DFT results

* Sr3Pd4Bi2Sb2 [P-3m1], indium at the bismuth position (In_Bi), 1/8 substitution: DFT-PBEsol DOS within ~0.4 eV of EF 0.359 states/eV per atom
* Mo2Ru3Ni [P3m1], (11-20) surface plane, slab thickness = 8.1 Å: HSE12s calculated E_gap 0.0 eV
* WV2IrO8 [Imm2], (010) surface plane, slab thickness = 9.9 Å: DFT (r2SCAN) specific surface energy 1.0 J m⁻²
* α-Cs2CdI4, neutral vacant iodine site (Va_I) (3-fold site), 28-atom supercell, referenced to the pure elements: DFT-PBEsol energy of formation 2.6 eV
* HfSnS2Se2 [C2/m], phosphorus at the sulfur position (P_S) (next to 3 Sn), 1/8 substitution: r2SCAN+D3(BJ) energy of substitution 2.3 eV
* GeSbTe3, selenium at the antimony position (Se_Sb) in a sheet, 1/8 substitution: v2-sregTM work function 5.0 eV
* MnIr3Al2 [P4/mmm], neutral vacant manganese site (Va_Mn), 24-atom host supercell: DFT-PBEsol DOS within ~0.4 eV of EF 0.450 states/eV per atom, spin polarization ratio near the Fermi energy 19.64 %, net spin magnetic moment per cell 3.131 Bohr magnetons, maximum local spin moment 3.115 Bohr magnetons
* AuCu [I41/amd]: HSEsol+SOC calculated E_gap 0.0 eV
* tetragonal SrTiO3 [I4/mcm], Gd substituting for Sr, 1 in 8: BEEF-vdW (remark: doubtful: it includes the strain energy of another functional's geometry) energy of substitution -0.4 eV
* Cd2OS [Cmc21], (110) surface plane, slab thickness = 7.0 Å: DFT (r2SCAN) (remark: doubtful: the cells may differ in a second way, such as a distortion that only some of them made, so their differences needn't come from the stated change) calculated E_gap 1.6 eV
* pyrite-type MgSe2 [Pa-3], bromine at the selenium position (Br_Se), 1/16 substitution: MACE-MPA-0 (machine-learned potential) energy of substitution -0.2 eV
* Hf6PdGa2 [P-62m], (10-10) surface plane, slab thickness = 6.7 Å: SevenNet-l3i5 (machine-learned potential) specific surface energy 1.3 J m⁻²
* Y2CoNiO6 [R-3], zinc at the nickel position (Zn_Ni), 1/4 substitution: AK13 (remark: doubtful: the moment doesn't fit the electron count, so bands are partly filled on this k-mesh) net spin magnetic moment per cell 9.88 Bohr magnetons, maximum local spin moment 1.516 Bohr magnetons
* Nb2FePd [P4/mmm], nickel at the iron position (Ni_Fe), 25% Ni substitution: DFT (r2SCAN) DOS within ~0.4 eV of EF 0.892 states/eV per atom
* Nb4Ir3Rh [Pmmm], neutral B interstitial, 32-atom cell: DFT (r2SCAN) largest displacement of a host atom 0.273 angstrom
* Sr3InAlSi2 [Imm2], (010) surface plane, slab thickness = 4.8 Å: r2SCAN+SOC work function 2.5 eV
* ordered LiBa0.5Ca0.5Bi [C2/m]: LC-ωPBE calculated E_gap 4.5 eV
* Sr2MgAu4In3 [C222]: DFT (r2SCAN) a-axis length 6.612 angstrom, lattice parameter b 6.649 angstrom, length of lattice vector c 11.29 angstrom
* Mn6CN2 [P-31m]: DFT-PBEsol magnetic moment per atom 1.2 μB/atom
* Ta2NbSiC4 [P3m1]: SOGGA (remark: doubtful: it includes the strain energy of another functional's geometry) E_f 0.1 eV/atom
* Ni2Al [Pnma]: mBEEF E_f -0.6 eV/atom
* Ti5Mo [P-1], (110) surface plane, slab thickness = 7.9 Å: DFT (r2SCAN) work function 3.9 eV
* La6PdIn2 [P-62m]: hybrid DFT (HSE06) DOS within ~0.4 eV of EF 1.089 states/eV per atom
* TeS [P212121], neutral S-on-Te antisite (site 1 of 2), 32-atom cell: HSE06+D3(BJ) calculated maximum gap around the Fermi energy 1.517 eV, calculated energy gap between occupied and unoccupied states 1.517 eV